First-principles data

According to r2SCAN meta-GGA, a (010) slab of orthorhombic Al₂NbNiRu₂ in Amm2 (t_film = 4.2 Å) has a γ_surf of 2.21 J m⁻². At the GGA-PBEsol level, tetragonal In₅ScTi₄ in P4/mmm shows a lowest Γ-point phonon frequency excluding acoustic modes (imaginary reported as negative) of 50.63 cm⁻¹.